DFT results

GGA-PBE run on ordered PtGe0.5Si0.5 (100) surface in Pmn21, orthorhombic, 7.3 Å film finished: work function = 4.74 eV
GGA-PBE run on Y3LuO6 in Cm, monoclinic finished: energy of formation = -3.56 eV per atom
GGA-PBE run on MnP-type PdGe in Pnma, (001) surface, 12.7 Å film finished: density of states within about 0.2 eV of the Fermi level = 0.442 states/eV per atom
PET-OMAD-S (machine-learned potential) run on CaN2 in I4/mmm, (100) surface, 3.6 Å film finished: surface energy = 0.65 J/m²